Compound	Symmetry	Theory	Remark	Result	experimental value
trigonal Ba5Ni5O14	P-3m1	r2SCAN+U	-	volume 13.7 Å³ per atom	-
rhombohedral Pb6Mn6O19	R-3m	r2SCAN+U	-	density 7.79 g/cm³; states at Fermi level 0.187 per eV per atom	-
monoclinic LiCuMgS2	P21/m	r2SCANh	-	volume 15.7 Å³ per atom	-
orthorhombic YMn2O5	Pbam	r2SCAN+U	-	largest atomic moment 3.27 μB; magnetisation 0.00 T; lead of parallel spins over the best other order -7 meV per magnetic atom	YMn2O5 (phase not stated): ordered moment = 2.78 μB (for Mn, 4.2 K, Mn4+ site, helical order, neutron diffraction)
orthorhombic DyPd2Si	Pnma	PBE	4f moments left out	net magnetic moment 0.00 μB per atom	saturation moment per atom = 1.84 μB (Fe3C type)
tetragonal EuBrCl	P4/nmm	r2SCAN+rVV10	-	density 4.97 g/cm³; energy above competing phases 76 meV/atom; cohesive energy 4.28 eV/atom	-
tetragonal SrFe2As2	I4/mmm	r2SCAN	-	formation energy -0.64 eV per atom	-
rhombohedral Rb2LiMoCl6	R3	r2SCAN	the magnetic order is undecided	largest atomic moment 2.03 μB; magnetisation 0.04 T; lead of parallel spins over the best other order -98 meV per magnetic atom	-
orthorhombic Ca3La3Sb4	Amm2	r2SCAN	-	largest atomic moment 0.08 μB; magnetisation 0.04 T; size of the spin polarisation at Fermi level 62 %; lead of parallel spins over the best other order 40.8 meV per magnetic atom	-
Ba3CuO5	I4/mcm	r2SCAN	-	density 5.99 g/cm³; cohesive energy 4.77 eV/atom; states at Fermi level 0.32 per eV per atom	-
SbO2F	C2/m	r2SCAN+rVV10	-	density 5.67 g/cm³; cohesive energy 4.06 eV/atom	-
hexagonal Sr2HgF6	P-62m	r2SCAN+rVV10	-	volume 13.7 Å³ per atom	-